Calculated properties

When a Si atom (in Cl3Si; bonded to 3 Cl, and to O of the surface) of reacted SiCl4 (split into Cl3Si (on Ir and O) and Cl (on Ir)) on Ir(111), with a quarter layer of O in fcc hollows (2×2) (coverage 0.98 per nm²) is calculated with PBEsol ΔSCF on r2SCAN+rVV10 geometries (remark: not checked against measurements; other products may be lower), the shift in Si 2p3/2 core ionisation energy (binding energy plus adsorbate-free surface work function) relative to silicon attached to 4 Cl in SiCl<sub>4</sub> gas is -2.27 eV. We ran PBEsol ΔSCF on r2SCAN+rVV10 geometries on a Si atom (in C5H15N2Si; bonded to 2 N and C, and to O of the surface) of the adsorbed product of the step O-H* + SiMe2(NMe2)2 → O-SiMe(NMe2)2* + CH4 on hydroxylated α-cristobalite SiO<sub>2</sub>(101) (single silanols, 4.9 OH/nm²) (adsorbed at a surface density of 0.61 × 10¹⁴ per cm²) (remark: not checked against measurements; the product may have lower forms) and found that its Si 2p3/2 binding energy shift with respect to Si bound to 2 N and 2 C in gas-phase bis(dimethylamino)dimethylsilane is 0.99 eV. We ran r2SCAN ΔSCF on r2SCAN+rVV10 geometries on a Si atom (in C6H19N2Si, which has no bond to the surface; bonded to 2 N and 2 C) of reacted SiMe2(NMe2)2 (turned into C6H19N2Si (with H from the slab, with no bond to the surface)) on fully oxygen-covered TiN(111), with the O adatoms extending the N sublattice and a third of them carrying H (adsorbed at a surface density of 1.08 × 10¹⁴ per cm²) (remark: not checked against measurements; an idealized termination; other products may be lower; the hole is probably overscreened in this small cell; a charge-transfer final state, so the main line may lie higher) and found that its core-level Si 2p3/2 binding-energy shift (relative to Si bonded to 2 N and 2 C in gaseous SiMe2(NMe2)2, after adding the adsorbate-free surface's work function) is 0.92 eV and its final-state (screening) part of the Si 2p3/2 shift (relative to Si bonded to 2 N and 2 C in gaseous SiMe2(NMe2)2, after adding the adsorbate-free surface's work function) is -1.14 eV. When a Si atom (in H4NSi3; bonded to H and N, and to 2 Ru and 2 Al of the surface) of reacted trisilylamine (split into H4NSi3 (on Al and Ru) and 5 × H (on Ru)) on clean (110) surface of RuAl (adsorbed at a surface density of 1.00 × 10¹⁴ per cm²) is calculated with PBEsol ΔSCF on r2SCAN+rVV10 geometries (remark: not checked against measurements; other products may be lower), the chemical shift of the silicon 2p3/2 binding energy relative to silicon bound to 3 H and N in SiH<sub>3</sub>(NSi<sub>2</sub>H<sub>6</sub>) vapour, after adding the work function that the surface has before adsorption is -2.74 eV. We ran r2SCAN ΔSCF on r2SCAN+rVV10 geometries on a Si atom (bonded to 2 H and 2 Cl) of intact adsorbed SiH2Cl2 on clean (10-10) surface of AlN (adsorbed at a surface density of 1.08 × 10¹⁴ per cm²) (remark: not checked against measurements; at best metastable, as a reacted form is lower; less sure, as electrons probably drifted into a level that the hole pulls down) and found that its Si 2p3/2 binding energy shift with respect to Si bound to 2 H and 2 Cl atoms in gaseous SiH<sub>2</sub>Cl<sub>2</sub> is -0.40 eV and its final-state contribution to the Si 2p3/2 core-level shift relative to Si bonded to 2 H and 2 Cl in gas-phase SiH<sub>2</sub>Cl<sub>2</sub> is -1.63 eV. We ran r2SCAN ΔSCF on r2SCAN+rVV10 geometries on a Si atom (bonded to 3 H and N; Si-N 1.73 Å; one of 2 alike) of intact adsorbed trisilylamine on p(2×1)-O/Mo(110) (0.5 ML, threefold hollow) (adsorbed at a surface density of 0.89 × 10¹⁴ per cm²) (remark: not checked against measurements; at best metastable, as a reacted form is lower) and found that its chemical shift of the silicon 2p3/2 binding energy relative to silicon bound to 3 H and N in SiH<sub>3</sub>(NSi<sub>2</sub>H<sub>6</sub>) vapour, after adding the work function that the surface has before adsorption is -1.00 eV, its initial-state part of the Si 2p3/2 shift (relative to Si bonded to 3 H and N in gaseous SiH3(NSi2H6), after adding the adsorbate-free surface's work function) is 1.40 eV and its final-state (screening) part of the Si 2p3/2 shift (relative to Si bonded to 3 H and N in gaseous SiH3(NSi2H6), after adding the adsorbate-free surface's work function) is -2.40 eV. When a Si atom (in Cl4Si2; bonded to 2 Cl and Si, and to O of the surface) of reacted Si2Cl6 (split into Cl4Si2 (on O and Ru) and 2 × Cl (on Ru)) on (2×2)-O_hcp/Ru(0001) at θ_O = 0.25 (adsorbed at a surface density of 0.99 × 10¹⁴ per cm²) is calculated with r2SCAN ΔSCF on r2SCAN+rVV10 geometries (remark: not checked against measurements; other products may be lower), the Si 2p3/2 binding energy shift with respect to Si bound to 3 Cl and another Si in gaseous Si<sub>2</sub>Cl<sub>6</sub> (adsorbate-free surface's work function added) is -2.57 eV, the initial-state contribution to the Si 2p3/2 core-level shift relative to Si bonded to 3 Cl and Si in gas-phase Si<sub>2</sub>Cl<sub>6</sub> (work function of the adsorbate-free surface added) is -0.36 eV and the final-state contribution to the Si 2p3/2 core-level shift relative to Si bonded to 3 Cl and Si in gas-phase Si<sub>2</sub>Cl<sub>6</sub> after adding the work function of the adsorbate-free surface is -2.21 eV. We ran r2SCAN ΔSCF on r2SCAN+rVV10 geometries on a Si atom (in C3H10NSi; bonded to N and 3 C) of reacted SiMe3(NHSiMe3) (split into C3H10NSi (on Ta) and C3H9Si (on Ta)) on structurally distorted (100)-oriented cubic TaN with a bare surface (adsorbed at a surface density of 0.65 × 10¹⁴ per cm²) (remark: not checked against measurements; the thin slab distorts; the surface is metastable, as it has a lower form; the slab is probably too thin, so it may be 0.4 eV off; other products may be lower) and found that its core-level Si 2p3/2 binding-energy shift (relative to Si bonded to N and 3 C in gaseous SiMe3(NHSiMe3), after adding the adsorbate-free surface's work function) is -1.45 eV, its initial-state part of the Si 2p3/2 shift (relative to Si bonded to N and 3 C in gaseous SiMe3(NHSiMe3), after adding the adsorbate-free surface's work function) is 0.25 eV and its final-state (screening) part of the Si 2p3/2 shift (relative to Si bonded to N and 3 C in gaseous SiMe3(NHSiMe3), after adding the adsorbate-free surface's work function) is -1.70 eV. We ran r2SCAN ΔSCF on r2SCAN+rVV10 geometries on a Si atom (in Cl4Si2; bonded to 2 Cl and Si, and to Si of the surface) of reacted Si2Cl6 (split into Cl4Si2 (on Ni and Si) and 2 × Cl (on Si)) on clean (010)-oriented NiSi surface (Pnma convention, b shorter than a and c) (adsorbed at a surface density of 0.89 × 10¹⁴ per cm²) (remark: not checked against measurements; the thin slab distorts; the surface is metastable, as it has a lower form; other products may be lower) and found that its Si 2p3/2 binding energy shift with respect to Si bound to 3 Cl and another Si in gaseous Si<sub>2</sub>Cl<sub>6</sub> (adsorbate-free surface's work function added) is -3.55 eV, its initial-state contribution to the Si 2p3/2 core-level shift relative to Si bonded to 3 Cl and Si in gas-phase Si<sub>2</sub>Cl<sub>6</sub> (work function of the adsorbate-free surface added) is -0.93 eV and its final-state contribution to the Si 2p3/2 core-level shift relative to Si bonded to 3 Cl and Si in gas-phase Si<sub>2</sub>Cl<sub>6</sub> after adding the work function of the adsorbate-free surface is -2.62 eV. When a Si atom (in C3H9Si; bonded to 3 C, and to Ge of the surface) of the adsorbed product of the step Ge-H* + SiMe3(NMe2) → Ge-SiMe3* + HNMe2 on H-terminated Ge(100)-(2×1) (one H per dimer atom) (adsorbed at a surface density of 0.78 × 10¹⁴ per cm²) is calculated with r2SCAN ΔSCF on r2SCAN+rVV10 geometries (remark: not checked against measurements; the product may have lower forms), the Si 2p3/2 core-electron binding energy shift (ΔCEBE) from Si attached to N and 3 C in an isolated Me3SiNMe2 molecule is -1.35 eV, the initial-state part of the Si 2p3/2 shift (relative to Si bonded to N and 3 C in gaseous SiMe3(NMe2)) is 0.76 eV and the final-state (screening) part of the Si 2p3/2 shift (relative to Si bonded to N and 3 C in gaseous SiMe3(NMe2)) is -2.11 eV. We ran HSE06 ΔSCF on r2SCAN+rVV10 geometries on a Si atom (in H9NSi3; bonded to 3 H and N) of reacted trisilylamine (rearranged) on clean (100) surface of MgO (adsorbed at a surface density of 0.71 × 10¹⁴ per cm²) (remark: not checked against measurements; other products may be lower) and found that its Si 2p3/2 core-level shift (CLS) referenced to Si coordinated by 3 H and N in gas-phase SiH<sub>3</sub>(NSi<sub>2</sub>H<sub>6</sub>) is -2.07 eV. We ran HSE06 ΔSCF on r2SCAN+rVV10 geometries on a Si atom (in Cl3Si; bonded to 3 Cl, and to O of the surface) of reacted SiCl4 (split into Cl3Si (on O) and Cl (on Ga)) on amorphous InGaZnO<sub>4</sub> surface at a coverage of 6.9 OH per nm² (adsorbed at a surface density of 0.86 × 10¹⁴ per cm²) (remark: not checked against measurements; one small patch, and a learned potential made the glass; the surface is metastable, as it has a lower form; other products may be lower) and found that its ΔE<sub>B</sub>(Si 2p3/2) relative to Si bound to 4 Cl in SiCl<sub>4</sub>(g) is -1.82 eV. When a Si atom (bonded to 3 C and Cl) of intact adsorbed SiMe3Cl on pristine Rh(111) (adsorbed at a surface density of 1.01 × 10¹⁴ per cm²) is calculated with RPBE ΔSCF on r2SCAN+rVV10 geometries (remark: not checked against measurements; at best metastable, as a reacted form is lower), the chemical shift of the silicon 2p3/2 binding energy relative to Si with 3 C and one Cl as neighbours in chlorotrimethylsilane vapour, with the surface's pre-adsorption work function added is -0.72 eV. When a Si atom (in SiH3; bonded to 3 H, and to O of the surface) of reacted trisilylamine (split into SiH3 (on O) and H6NSi2 (on Hf)) on clean m-HfO<sub>2</sub>(-111) (adsorbed at a surface density of 0.76 × 10¹⁴ per cm²) is calculated with r2SCAN ΔSCF on r2SCAN+rVV10 geometries (remark: not checked against measurements; other products may be lower), the Si 2p3/2 core-level shift (CLS) referenced to Si coordinated by 3 H and N in gas-phase SiH<sub>3</sub>(NSi<sub>2</sub>H<sub>6</sub>) is -0.50 eV, the initial-state part of the Si 2p3/2 shift (relative to Si bonded to 3 H and N in gaseous SiH3(NSi2H6)) is 0.54 eV and the final-state (screening) part of the Si 2p3/2 shift (relative to Si bonded to 3 H and N in gaseous SiH3(NSi2H6)) is -1.04 eV. When a Si atom (bonded to 4 Br, and to O of the surface) of intact adsorbed SiBr4 on amorphous Al<sub>2</sub>O<sub>3</sub> surface at a coverage of 7.2 OH per nm² (adsorbed at a surface density of 0.90 × 10¹⁴ per cm²) is calculated with HSE06 ΔSCF on r2SCAN+rVV10 geometries (remark: not checked against measurements; one small patch, and a learned potential made the glass; the surface is metastable, as it has a lower form; at best metastable, as a reacted form is lower), the ΔE<sub>B</sub>(Si 2p3/2) relative to Si bound to 4 Br in SiBr<sub>4</sub>(g) is -1.43 eV. We ran HSE06 ΔSCF on r2SCAN+rVV10 geometries on a Si atom (in C3H9Si; bonded to 3 C, and to O of the surface) of the adsorbed product of the step O-H* + SiMe3(NMe2) → O-SiMe3* + HNMe2 on (0001) face of beta-Si<sub>3</sub>N<sub>4</sub> bearing 6.0 OH and 6.0 NH species per square nanometre (adsorbed at a surface density of 0.67 × 10¹⁴ per cm²) (remark: not checked against measurements; the surface is metastable, as it has a lower form; the product may have lower forms) and found that its Si 2p3/2 core-electron binding energy shift (ΔCEBE) from Si attached to N and 3 C in an isolated Me3SiNMe2 molecule is 0.65 eV. When a Si atom (in Cl5Si2; bonded to 3 Cl and Si) of the adsorbed product of the step Si-H* + Si2Cl6 → Si-Si(SiCl3)Cl2* + HCl (SiCl3 = trichlorosilyl) on H-terminated Si(100)-(2×1) (one H per dimer atom) (adsorbed at a surface density of 0.85 × 10¹⁴ per cm²) is calculated with r2SCAN ΔSCF on r2SCAN+rVV10 geometries (remark: not checked against measurements; the product may have lower forms), the Si 2p3/2 binding energy shift relative to Si bonded to 3 Cl and Si in gas-phase Si<sub>2</sub>Cl<sub>6</sub> is -1.74 eV, the initial-state Si 2p3/2 binding energy shift with respect to Si bound to 3 Cl and another Si in gaseous Si<sub>2</sub>Cl<sub>6</sub> is -0.39 eV and the Si 2p3/2 final-state shift vs. Si with 3 Cl and one Si as nearest neighbors in Si<sub>2</sub>Cl<sub>6</sub> vapor is -1.35 eV. We ran RPBE ΔSCF on r2SCAN+rVV10 geometries on a Si atom (in SiH3; bonded to 3 H, and to 3 Cu of the surface; one of 2 alike) of reacted Si2H6 (split into 2 × SiH3 (on Cu)) on pristine Cu(111) (adsorbed at a surface density of 1.14 × 10¹⁴ per cm²) (remark: not checked against measurements; other products may be lower) and found that its Si 2p3/2 binding energy shift with respect to Si bound to 3 H and another Si in gaseous Si<sub>2</sub>H<sub>6</sub> (adsorbate-free surface's work function added) is -2.32 eV. When a Si atom (in C3H9Si; bonded to 3 C, and to O of the surface) of the adsorbed product of the step SiMe3(NMe2) → SiMe3* + NMe2* on bare β-Ga2O3(010) (coverage 0.73 per nm²) is calculated with r2SCAN ΔSCF on r2SCAN+rVV10 geometries (remark: not checked against measurements; the surface is metastable, as it has a lower form; the product may have lower forms), the Si 2p3/2 core-electron binding energy shift (ΔCEBE) from Si attached to N and 3 C in an isolated Me3SiNMe2 molecule is 1.06 eV, the initial-state part of the Si 2p3/2 shift (relative to Si bonded to N and 3 C in gaseous SiMe3(NMe2)) is 2.02 eV and the final-state (screening) part of the Si 2p3/2 shift (relative to Si bonded to N and 3 C in gaseous SiMe3(NMe2)) is -0.96 eV. When a Si atom (bonded to N and 3 C) of intact adsorbed SiMe3(NMe2) on (-111)-oriented monoclinic ZrO<sub>2</sub> after surface hydroxylation (4.5 × 10¹⁴ OH/cm² in bridging sites) (adsorbed at a surface density of 0.75 × 10¹⁴ per cm²) is calculated with r2SCAN ΔSCF on r2SCAN+rVV10 geometries (remark: not checked against measurements; a bond of the surface opens), the Si 2p3/2 core-electron binding energy shift (ΔCEBE) from Si attached to N and 3 C in an isolated Me3SiNMe2 molecule is -0.23 eV, the initial-state part of the Si 2p3/2 shift (relative to Si bonded to N and 3 C in gaseous SiMe3(NMe2)) is 0.84 eV and the final-state (screening) part of the Si 2p3/2 shift (relative to Si bonded to N and 3 C in gaseous SiMe3(NMe2)) is -1.07 eV. When a Si atom (in C2H6Si; bonded to 2 C, and to 2 Al of the surface) of the adsorbed product of the step SiMe3* → SiMe2* + Me* (earlier: SiMe3(NMe2) dissociates at its bond to NMe2) on pristine Al(111) (adsorbed at a surface density of 0.91 × 10¹⁴ per cm²) is calculated with RPBE ΔSCF on r2SCAN+rVV10 geometries (remark: not checked against measurements; the product may have lower forms), the core-level Si 2p3/2 binding-energy shift (relative to Si bonded to N and 3 C in gaseous SiMe3(NMe2), after adding the adsorbate-free surface's work function) is -2.64 eV.